{"formula": "ScIn3GaN5", "sg": "R3m", "case": "(11-20) surface, 3.4 Å film", "xc": "r2SCAN+rVV10", "specific surface energy [J/m2]": 1.45}
{"formula": "SrNiO3", "sg": "P63mc", "case": "(10-10) surface, 9.3 Å film", "xc": "r2SCAN+rVV10", "specific surface energy [J/m2]": 0.89}
{"formula": "(110) HfV2P surface", "sg": "Cmcm", "case": "12.6-Å-thick slab", "xc": "r2SCAN+D3(BJ)-ATM", "remark": "doubtful: it includes the strain energy of another functional's geometry", "specific surface energy [J/m2]": 3.06}
{"formula": "(100) Ta4AlSi surface", "sg": "I422", "case": "12.4-Å-thick slab", "xc": "SOGGA", "remark": "doubtful: it includes the strain energy of another functional's geometry", "specific surface energy [J/m2]": 3.21}
{"formula": "(001) YWN2 surface", "sg": "Pnma", "case": "5.2-Å-thick slab", "xc": "r2SCAN+D3(BJ)-ATM", "remark": "doubtful: it includes the strain energy of another functional's geometry", "specific surface energy [J/m2]": 2.85}
{"formula": "In5AsSb4", "sg": "Cm", "case": "(010) surface, 4.6 Å film", "xc": "r2SCAN", "specific surface energy [J/m2]": 0.38}
{"formula": "(110) Zr5Rh4Cu surface", "sg": "P4/mmm", "case": "9.3-Å-thick slab", "xc": "HSE06", "remark": "doubtful: it includes the strain energy of another functional's geometry", "specific surface energy [J/m2]": 1.49}
{"formula": "(0001) CsMo3S3 surface", "sg": "P63/m", "case": "8.8-Å-thick slab", "xc": "r2SCAN", "specific surface energy [J/m2]": 0.92}
{"formula": "(101) Sc3Ru2Al surface", "sg": "P4/mmm", "case": "12.3-Å-thick slab", "xc": "r2SCAN", "specific surface energy [J/m2]": 2.09}
{"formula": "(11-20) SrAg2Te2 surface", "sg": "P-3m1", "case": "13.9-Å-thick slab", "xc": "vdW-DF-C09", "remark": "doubtful: it includes the strain energy of another functional's geometry", "specific surface energy [J/m2]": 0.56}
{"formula": "(110) MnP-type PdGe surface", "case": "6.1-Å-thick slab", "xc": "r2SCAN+SOC", "remark": "doubtful: it includes the strain energy of another functional's geometry", "specific surface energy [J/m2]": 1.27}
{"formula": "(11-20) CaAuAs surface", "sg": "P-6m2", "case": "6.5-Å-thick slab", "xc": "rev-vdW-DF2", "remark": "doubtful: it includes the strain energy of another functional's geometry", "specific surface energy [J/m2]": 0.89}